DFT results

compound; case; method; remark; adsorption energy difference from the bare surface (positive if weaker) [eV]
CH₃OH(ads) on Ru(101̄5) with an initial acetylacetonate coverage of 1.8 per nm²; 1.69 nm² cell, acac: acetylacetonate; optB88-vdW//rev-vdW-DF2; "the same calculation in rev-vdW-DF2 missed its lab check on clean surfaces; the clean surface's cell may differ in width"; -0.39